{"compound": "the gas-phase dissociative electron attachment e⁻ + TiI2 → TiI + I⁻", "method": "B2GP-PLYP-D3(BJ)//ωB97X-D3(BJ)", "remark": "not checked against measurements", "Eth (thermochemical, 0 K) [eV]": 0.80}
{"compound": "gas-phase dipolar dissociation e⁻ + Ir(C2H4)(CO) → Ir(C2H4)⁻ + CO⁺ + e⁻", "method": "ωB97M-V//ωB97X-D3(BJ)", "remark": "not checked against measurements; unsure, as CCSD(T) disagrees; a ground state's spin is unsure; spin-contaminated", "Eth (thermochemical, 0 K) [eV]": 15.98}
{"compound": "gas-phase dissociative electron attachment e⁻ + InMe(SiMe3) → In(SiMe3)⁻ + CH3", "method": "CCSD(T)//ωB97X-D3(BJ)", "remark": "not checked against measurements", "Eth (thermochemical, 0 K) [eV]": 0.73}
{"compound": "electron-induced dipolar dissociation of gaseous GaH3(C2H4) into H⁻ and GaH2(C2H4)⁺", "method": "PBE0-D3(BJ)//ωB97X-D3(BJ)", "remark": "not checked against measurements", "Eth (thermochemical, 0 K) [eV]": 8.82}
{"compound": "gas-phase dissociative electron attachment e⁻ + TaCl4(NEtMe) → TaCl3(NEtMe) + Cl⁻", "method": "ωB97M-V//ωB97X-D3(BJ)", "remark": "not checked against measurements", "Eth (thermochemical, 0 K) [eV]": 0.12}
{"compound": "electron-attachment-induced fragmentation of vapor-phase RhBr4 into RhBr3⁻ and neutral Br", "method": "B2GP-PLYP-D3(BJ)//ωB97X-D3(BJ)", "remark": "not checked against measurements; a ground state's spin is unsure", "Eth (thermochemical, 0 K) [eV]": -1.94}
{"compound": "gas-phase ion-pair formation e⁻ + Ni(CO)(CNMe) → Ni(CNMe)⁻ + CO⁺ + e⁻", "system": "CNMe: methyl isocyanide", "method": "CCSD(T)//ωB97X-D3(BJ)", "remark": "not checked against measurements; some of this molecule's thresholds have a large triples correction", "Eth (thermochemical, 0 K) [eV]": 16.23}
{"compound": "gas-phase dissociative electron attachment e⁻ + AcOnBu → CH3C(O)OCH2⁻ + nPr", "system": "parent molecule: butyl acetate", "method": "r2SCAN-D4//ωB97X-D3(BJ)", "remark": "not checked against measurements", "Eth (thermochemical, 0 K) [eV]": 2.99}
{"compound": "the gas-phase dissociative electron attachment e⁻ + GaEt2Cl → GaEtCl⁻ + C2H5", "method": "ωB97M-V//ωB97X-D3(BJ)", "remark": "not checked against measurements", "Eth (thermochemical, 0 K) [eV]": 1.05}
{"compound": "the gas-phase dissociative electron attachment e⁻ + CoClBr → CoBr⁻ + Cl", "method": "PBE0-D3(BJ)//ωB97X-D3(BJ)", "remark": "not checked against measurements; a ground state's spin is unsure", "Eth (thermochemical, 0 K) [eV]": 2.71}
{"compound": "gas-phase dissociative ionization e⁻ + AlMe(PH3) → Al(PH3)⁺ + CH3 + 2 e⁻", "method": "PBE0-D3(BJ)//ωB97X-D3(BJ)", "remark": "not checked against measurements", "Eth (thermochemical, 0 K) [eV]": 8.20}
{"compound": "gas-phase dissociative ionization e⁻ + HfCp → Hf + Cp⁺ + 2 e⁻", "method": "r2SCAN-D4//ωB97X-D3(BJ)", "remark": "not checked against measurements; an atom's spin-orbit lowering may be too small", "Eth (thermochemical, 0 K) [eV]": 12.45}
{"compound": "the gas-phase dissociative ionization e⁻ + CHI → CI + H⁺ + 2 e⁻", "method": "PBE0-D3(BJ)//ωB97X-D3(BJ)", "remark": "a ground state's spin is unsure", "Eth (thermochemical, 0 K) [eV]": 16.98}
{"compound": "gas-phase dissociative electron attachment e⁻ + GeMe2Br2 → GeMeBr2 + CH3⁻", "method": "PBE0-D3(BJ)//ωB97X-D3(BJ)", "remark": "not checked against measurements", "Eth (thermochemical, 0 K) [eV]": 3.26}
{"compound": "gas-phase electron-impact dissociative ionization e + SiH(OH)3 → SiH(OH)2⁺ + OH + 2e", "method": "B2GP-PLYP-D3(BJ)//ωB97X-D3(BJ)", "remark": "not checked against measurements", "Eth (thermochemical, 0 K) [eV]": 12.53}
{"compound": "gas-phase dissociative electron attachment e⁻ + SiMe2(nPr) → SiMe2 + nPr⁻", "method": "PBE0-D3(BJ)//ωB97X-D3(BJ)", "remark": "not checked against measurements", "Eth (thermochemical, 0 K) [eV]": 2.83}